| compound | system | theory | remark | result |
|---|---|---|---|---|
| amorphous HfO2 with 6.7 OH per nm² | reaction [C6H6N]* + Hf(OiPr)4 → OiPr* + [C6H6N]Hf(OiPr)3 (Hf(OiPr)4 = tetraisopropoxohafnium) at a full inhibitor layer of aniline (bound by aniline + OH* → C6H6N* + H2O; 4.2 per nm²), 1.19 nm² cell, gas at 10 Pa | transition-state theory on optB88-vdW//r²SCAN+rVV10 | not checked against measurements; crowded by its periodic images; from a constrained structure, not a true saddle; one patch of a glass that a learned potential made; the separated products may be too high; with estimated vibrations | base-10 logarithm of the per-site net rate in s⁻¹ at 150 °C, assuming no competing reactions -9.6; base-10 logarithm of the per-site net rate in s⁻¹ at 250 °C, assuming no competing reactions -8.7; base-10 logarithm of the per-site net rate in s⁻¹ at 350 °C, assuming no competing reactions -8.1 |
| amorphous SiO₂ film surface with an areal OH density of 4.1/nm² | reaction [C4H12NSi]* + Mo(MeCp)(CO)2(NO) → [C4H12NSi]Mo(MeCp)(CO)(NO)* + CO (Mo(MeCp)(CO)2(NO) = dicarbonyl(methylcyclopentadienyl)(nitrosyl)molybdenum) at a full inhibitor layer of bis(dimethylamino)dimethylsilane (bound by SiMe2(NMe2)2 + H* → SiC4H12N* + C2H7N; 2.1 per nm²), supercell area of 1.45 nm² | HSE06-D3(BJ)//r²SCAN+rVV10 | not checked against measurements; one patch of a glass that a learned potential made; the slab has a lower form | reaction energy with the products still adsorbed, referenced to the separated reactants 0.54 eV; ΔE_rxn (separated reactants → separated products) 0.74 eV |
| clean TiN(100) | reaction [C5H4N]* + Mo(CO)6 → [C5H4N]Mo(CO)5* + CO at a full inhibitor layer of pyridine (bound by pyridine → C5H4N* + ½ H2; 4.5 per nm²), less one molecule per cell,, supercell area of 1.78 nm² | optB88-vdW//r²SCAN+rVV10 | not checked against measurements; from a constrained structure, not a true saddle; its electronic state is in doubt | energy barrier with respect to the adsorbed state 4.20 eV |
| bare Ru(10-10) | MoCl5 adsorbed on a full inhibitor layer of (dimethylamino)trimethylsilane (bound by SiMe3(NMe2) → SiC5H14N* + ½ H2; 2.2 per nm²), 0.92 nm² cell, gas at 10 Pa | transition-state theory on rev-vdW-DF2//r²SCAN+rVV10 | not checked against measurements; its electronic state is in doubt; r2SCAN+rVV10's magnetism here may be an artefact; with estimated vibrations | log10 θ_eq of the intact molecule at 400 °C, neglecting reactions 0.0 |
| bare W(110) | reaction Hf(OiPr)4 → Hf(OiPr)3* + OiPr* (Hf(OiPr)4 = tetraisopropoxohafnium) at a full inhibitor layer of aniline (bound by aniline → C6H6N* + ½ H2; 2.7 per nm²), less one molecule per cell,, 1.48 nm² cell | optB88-vdW//r²SCAN+rVV10 | not checked against measurements; a lower path may exist; an unconfirmed saddle | transition-state energy relative to the separated reactants -1.28 eV; energy barrier with respect to the adsorbed state 0.10 eV; inhibitor-induced shift in transition-state energy (inhibited minus uninhibited surface, each at its best site) 1.78 eV |